Calculations on a B_Ga center in wurtzite gallium mononitride (in the growth that favours it most) with r2SCAN with HSE06 band edges yield an E_f(q = 0, EF = E_VBM) of 1.91 eV.
Calculations on Zn on Cu's site in Cu2MgSiSe4 (space group Pmn21) (in the growth that favours it most) with r2SCAN with HSE06 band edges (remark: further charges may be stable) yield an E_f(q = +1, EF = E_VBM) of -0.19 eV and an E_f(q = -1, EF = E_VBM) of 4.08 eV.
With r2SCAN with HSE06 band edges, we obtain for a v_B center in Al1 B6 O18 Sr6 Y1 (space group R-3) (in the growth that favours it most) an E_f(q = +2, EF = E_VBM) of 0.48 eV, an E_f(q = +1, EF = E_VBM) of 1.43 eV, an E_f(q = 0, EF = E_VBM) of 3.51 eV, an E_f(q = -1, EF = E_VBM) of 5.91 eV, an E_f(q = -2, EF = E_VBM) of 8.98 eV and an E_f(q = -3, EF = E_VBM) of 12.24 eV.
With r2SCAN with HSE06 band edges, we obtain for a N_O center in O9 Te2 V2 (space group P2_1/c) (site 4e at 0.19 0.64 0.95, in the growth that favours it most) an E_f(q = +3, EF = E_VBM) of -0.55 eV, an E_f(q = +2, EF = E_VBM) of 0.54 eV, an E_f(q = 0, EF = E_VBM) of 4.29 eV and an E_f(q = -1, EF = E_VBM) of 5.61 eV.
With r2SCAN with HSE06 band edges, we obtain for an In_Cd center in ordered Cd0.5Zn0.5S (space group P-4m2) (in the growth that favours it most) an E_f(q = +1, EF = E_VBM) of -1.65 eV, an E_f(q = 0, EF = E_VBM) of 0.86 eV and an E_f(q = -1, EF = E_VBM) of 3.98 eV.
With r2SCAN+rVV10 with HSE06 band edges, we obtain for a Cl_S center in Hf2 S6 Ti1 (space group C2/m) (site 4i at 0.37 0 0.98, in the growth that favours it most) (remark: further charges may be stable) an E_f(q = +1, EF = E_VBM) of -0.85 eV and an E_f(q = 0, EF = E_VBM) of 0.20 eV.
With r2SCAN with HSE06 band edges, we obtain for an In_Rb center in In5 Rb1 S8 (space group C2/m) (in the growth that favours it most) (remark: further charges may be stable) an E_f(q = +2, EF = E_VBM) of -2.42 eV, an E_f(q = +1, EF = E_VBM) of -0.63 eV and an E_f(q = 0, EF = E_VBM) of 0.40 eV.
Calculations on an Al_Zn center in ordered Cd0.2Zn0.8Se0.8S0.2 (space group Imm2) (site 4d at 0 0.4 0.02, in the growth that favours it most) with r2SCAN with HSE06 band edges yield an E_f(q = +1, EF = E_VBM) of -1.39 eV and an E_f(q = 0, EF = E_VBM) of 0.88 eV.
Calculations on a Va_V center in Bi6 Ca1 O20 V4 (space group P-1) (site 2i at 0.06 0.27 0.76, in the growth that favours it most) with r2SCAN with HSE06 band edges yield an E_f(q = -5, EF = E_VBM) of 13.42 eV.